formula, space group, case, functional, remark, result
MnPdP, P-62m, -, PBEsol, not the ground state, C13 75.06 GPa; C33 157.1 GPa; C44 60.91 GPa; largest atomic spin magnetic moment 2.902 Bohr magnetons; ν (Hill average) 0.349; longitudinal sound velocity vl (polycrystalline) 4.624 km/s
orthorhombic Pt5Ni3, #65, -, MACE-MPA-0 (machine-learned potential), -, volume 14.1 A^3/atom
monoclinic Y2WMoSi2C, #8, uniaxial strain ε = -2% along [001], HSE06, -, DOS near EF (about ±0.2 eV) 0.149 states/eV per atom
ZrW2MoC4, C2/m, -, r2SCAN, -, volume 11.0 A^3/atom
tetragonal LuNiGa5, #123, -, mBEEF, -, volume 16.5 A^3/atom
Pb3Sc4O9, R3, -, vdW-DF-C09, doubtful: it includes the strain energy of another functional's geometry, formation energy -2.84 eV per atom
MgZn2SSe2, Imm2, -, r2SCAN, -, formation energy -1.10 eV per atom
tetragonal YBa2Ag3O6, #123, at 8 gigapascals, r2SCAN, -, (V − V0)/V0 -7.269 %
hexagonal VZn3, #194, lattice parameters set to VAu3 values, PBEsol+DMFT, -, calculated band-gap energy 0.00 eV
orthorhombic Sc2Cu2Al, #71, -, PBEsol, -, θD from the mean sound velocity 335.6 K
HfSn2PtS8, P3m1, +3.6% biaxial strain in the (0001) plane, LDA, -, optical absorption threshold at 10 per micron 1.544 eV; 589 nm reflectivity 37.47 %; n(589 nm) 3.775; imaginary part of the refractive index at 589 nm 1.160; n(193 nm) 2.248; imaginary part of the refractive index at 193 nm 2.220
monoclinic In4Ga2AlAs7, #5, biaxially strained by +1.6% in the (001) plane, PBEsol, -, volume 26.2 A^3/atom